Calculated properties

ordered NiSi$_{0.75}$Ge$_{0.25}$ (Pm, #6)
functional: GGA-PBE
formation energy from the elements: -0.45 eV/atom

Ge$_{2}$Si$_{7}$C$_{3}$ (Cm, #8), neutral Ge-on-C antisite defect (site 1 of 3), cell size N$_{atoms}$ = 36
functional: r²SCAN
theoretical gap between the highest occupied and lowest unoccupied levels: 0.000 eV

ε-indium sulphide(0001) surface, 11.7 Å thin film
functional: GGA-PBEsol
E$_{surf}$: 0.20 J m⁻²

ordered Ge$_{0.75}$Si$_{0.25}$O$_{2}$ (P2/m, #10), substitutional N impurity at the O site (site 3 of 4), N doping level: 3.12%
functional: GGA-PBE
remark: doubtful
maximum local spin moment: 0.564 μ_B